GGA-PBEsol run on Zr3Te (space group I-4), partner: Mg(0001), face: (1 1 0) finished: work of adhesion to Mg(0001) (PBEsol) = 1.69 J/m^2, ratio of work of adhesion to work of cohesion for the interface with Mg(0001) (DFT-PBEsol) = 1.34, interfacial energy γ_int against Mg(0001) from DFT-PBEsol = 0.36 J/m^2